| crystal | space group | system | functional | remark | surface energy γ [J/m^2] |
|---|---|---|---|---|---|
| Al2Co3W | P4/mmm, tetragonal | (101) facet, film thickness 10.5 Å | r²SCAN | doubtful: the cells may be in different spin or electronic states, so their differences needn't come from the stated change | 2.8 |
| Cu2ZrTe3 | C2/m | (001) surface, 14.3 Å film | BEEF-vdW | doubtful: it includes the strain energy of another functional's geometry | 0.4 |
| Au3Pd4Sn | I4/mmm, tetragonal | (100) facet, film thickness 6.3 Å | HSE12s | doubtful: it includes the strain energy of another functional's geometry | 1.1 |
| NiPTa | Pnma, orthorhombic | (100) facet, film thickness 9.1 Å | HSE | doubtful: it includes the strain energy of another functional's geometry | 2.7 |